Computed values

At the HSE level, a 2D form of SnHf2S3Se3 shows a calculated band gap of 1.27 eV. According to GGA-PBE, the (110) surface of chalcopyrite copper gallium diselenide (8.0 Å film) has an average nearest-neighbor distance of 2.389 angstrom, a film thickness measured between the outermost atomic centers of 6.720 angstrom and a smallest interatomic separation of 2.339 angstrom. According to GGA-PBEsol, Ga2AlAs3 [#36] has a cell volume per atom of 23.0 Å³ per atom. According to r²SCAN, a substitutional In dopant (InSi) in silicon-II (1 in 48) has a substitution energy E_sub of 0.52 eV. At the PW91 level, ScInO3 [#155] shows a cell volume per atom of 12.7 Å³ per atom. At the optB88-vdW level, MoTi3N2 [#5] shows a DOS near E_F (about ±0.4 eV) of 0.717 states/eV per atom. According to DFT-LDA, the (010) surface of Sn3SeTe2 [C2/m] (13.1 Å film) has a calculated direct band gap of 0.394 eV. At the GGA-PBE level, N substituting for C (NC) (next to 3 Si and 1 Sn) in GeSi3C3Sn [#156] (1 in 12) shows a DOS near E_F (about ±0.4 eV) of 0.176 states/eV per atom. At the r²SCAN level, the (100) surface of Ga2Zr3 [#127] (14.5 Å film) (remark: doubtful: it includes the strain energy of another functional's geometry) shows a surface energy σ of 2.14 J/m2. At the DFT-LDA level, TaMoS4 [P-6m2] (under +1% of biaxial strain in the (0001) plane) shows a DOS near E_F (about ±0.4 eV) of 0.340 states/eV per atom. At the PET-MAD-S 1.6 (machine-learned potential) level, ordered W0.75Mo0.25Si2 [#71] shows a lowest Γ-point phonon frequency excluding acoustic modes (imaginary reported as negative) of 167.7 1/cm. According to GGA-PBEsol, the (11-20) surface of PbSb2O6-type CaSb2O6 [P-31m] (7.9 Å film) has a CBM depth below vacuum of 5.48 eV.